Calculated properties

When a V_Mo^{×} center (next to 1 C and 2 N) in Ti5Mo3C2N2 (C2, no. 5) (36-atom host supercell) is calculated with HSE06, the mean density of states in a window of roughly ±0.4 eV centred on EF is 0.415 states/eV per atom.
When Zr4Ag3AuZn8 (Imm2) is calculated with HSEsol, the mean density of states in a window of roughly ±0.4 eV centred on EF is 0.397 states/eV per atom.
When TiZrO (P3m1) is calculated with PBEsol+U, the mean density of states in a window of roughly ±0.4 eV centred on EF is 0.398 states/eV per atom.
We ran r²SCAN+rVV10 on a Cr_Nb center (next to 6 S) in Nb2Pt3S6Se4 (P3m1, no. 156) (1 of 6 replaced) and found that its mean density of states in a window of roughly ±0.4 eV centred on EF is 0.252 states/eV per atom, its spin polarisation near the Fermi level is -18.83 % and its largest local spin magnetic moment μ_spin is 2.734 μ_B.
When ZrO (C2/m, no. 12) is calculated with r²SCAN (remark: doubtful: the average over energy may be far from the value at the Fermi level itself, and can even change the other way), the mean density of states in a window of roughly ±0.4 eV centred on EF is 0.300 states/eV per atom.
We ran LDA on a Bi_Mo center in MoReSn2S8 (P-6m2, no. 187) (1 of 4 replaced) (remark: doubtful: the cells may differ in a second way, such as a distortion that only some of them made, so their differences needn't come from the stated change) and found that its mean density of states in a window of roughly ±0.4 eV centred on EF is 0.257 states/eV per atom.
We ran optPBE-vdW on a V_La^{×} center (6-fold site) in La3CuN3 (P4/mmm, no. 123) (28-atom host supercell) and found that its mean density of states in a window of roughly ±0.4 eV centred on EF is 0.180 states/eV per atom.
When LaCoGe3 (I4mm, no. 107) is calculated with SG4, the mean density of states in a window of roughly ±0.4 eV centred on EF is 0.393 states/eV per atom.
We ran r²SCAN on a neutral He interstitial in MnPd3 (P63/mmc) (24-atom cell) and found that its mean density of states in a window of roughly ±0.4 eV centred on EF is 0.702 states/eV per atom, its spin polarisation near the Fermi level is -21.23 %, its total spin magnetic moment of the cell is 29.72 μ_B and its largest local spin magnetic moment μ_spin is 4.269 μ_B.
We ran HSE06 on Ta4Ga2C (Pbam, no. 55) and found that its mean density of states in a window of roughly ±0.4 eV centred on EF is 0.332 states/eV per atom.
We ran HSE06 on a P_Te center (next to 4 Te) in BiSbTe3 (C2/m, no. 12) (with 16.7% phosphorus) and found that its mean density of states in a window of roughly ±0.4 eV centred on EF is 0.333 states/eV per atom.
We ran rev-vdW-DF2 on ZrPtSe3Te (Cm, no. 8) and found that its mean density of states in a window of roughly ±0.4 eV centred on EF is 0.275 states/eV per atom.
When a Mg_Cu center in L12 AuCu3 (with 4.17% magnesium) is calculated with PBEsol (remark: doubtful), the mean density of states in a window of roughly ±0.4 eV centred on EF is 0.303 states/eV per atom.
We ran optB88-vdW on Al substituting for B in SrIr2B2 (Fddd) (1 in 12) and found that its mean density of states in a window of roughly ±0.4 eV centred on EF is 0.203 states/eV per atom.
When a Ti_V center in VPt7Ge2 (I4/mmm, no. 139) (1 of 5 replaced) is calculated with PBEsol, the mean density of states in a window of roughly ±0.4 eV centred on EF is 0.566 states/eV per atom, the spin polarisation near the Fermi level is 19.62 %, the total spin magnetic moment of the cell is 4.407 μ_B and the largest local spin magnetic moment μ_spin is 0.961 μ_B.
When Nb3Co8Al (P3m1, no. 156) is calculated with r²SCAN, the mean density of states in a window of roughly ±0.4 eV centred on EF is 1.059 states/eV per atom, the spin polarisation near the Fermi level is -29.81 % and the largest local spin magnetic moment μ_spin is 1.784 μ_B.